DFT results

When O3RuTl (space group R-3) is calculated with HSE06 hybrid DFT, the calculated E_g^dir is 1.12 eV.

When C16H12MnN8 (space group C2/c) is calculated with r2SCAN+rVV10, the mean Mn Bader volume is 10.0 Å3, the mean C Bader volume is 9.9 Å3, the mean N Bader volume is 17.8 Å3 and the mean H Bader volume is 6.4 Å3.

We ran r2SCAN+U on Li9O16Si2V5 (space group P-1) and found that its mean Li Bader volume is 2.9 Å3, its mean V Bader volume is 7.7 Å3, its mean Si Bader volume is 2.6 Å3 and its mean O Bader volume is 12.6 Å3.

We ran r2SCAN meta-GGA on MoNb2Ta (space group I4/mmm) and found that its V/N is 17.3 Å³ per atom.